- KLiCdO$_2$ (potassium lithium cadmium oxide) [P3m1, no. 156]: DFT (r2SCAN) computed band gap E$_g$ 1.73 eV
- K2Pb2Se3 [C2/m]: BLYP computed band gap E$_g$ 1.49 eV
- Al2AsSb [R3m], +1% uniaxial strain along [0001]: TPSSh computed band gap E$_g$ 1.16 eV
- SnSiGe$_2$ [R3m, no. 160]: DFT (PBEsol) computed band gap E$_g$ 0.00 eV